DFT results

According to LDA, orthorhombic Cd$_{2}$SnCuO$_{4}$ (Imm2, orthorhombic) has a density of states within about 0.2 eV of the Fermi level of 0.292 states/eV per atom.
At the r2SCAN level, tetragonal TaTiW$_{2}$ (P4$_{2}$/mmc, tetragonal) shows a density of states within about 0.4 eV of the Fermi level of 1.145 states/eV per atom and an energy relative to the Fm-3m order of 10.34 meV/atom.
At the TASK level, monoclinic C$_{4}$S$_{6}$ (P2$_{1}$/c, monoclinic) ((010) biaxial strain, ε = -2%) (remark: doubtful) shows a mean electron effective mass of 2.10 m_e.
According to WC, monoclinic PbGe$_{2}$Se$_{3}$ (P2$_{1}$/m, monoclinic) has a theoretical band gap of 0.00 eV.
According to r2SCAN, Bi2VAsO8 (I-4) (on the lattice of Y2VAsO8) has a median energy of the optical transitions of 6.733 eV.
According to OFR2, rhombohedral AlGa (R$\bar{3}$m, rhombohedral) ((0001) biaxial strain, ε = -1%) (remark: doubtful: the k-mesh, or the interpolation on it, may be too coarse) has an energy relative to the unstrained cell of 2.252 meV/atom and a mean in-plane stress, positive in tension of -1.593 GPa.
According to HSE06, TiHfCr (Imma) has a theoretical band gap of 0.00 eV.
At the HSEsol level, trigonal TiZr$_{3}$SSe$_{7}$ (P3m1, trigonal) ((0001) biaxial strain, ε = +3.6%) shows a theoretical smallest direct gap of 0.839 eV.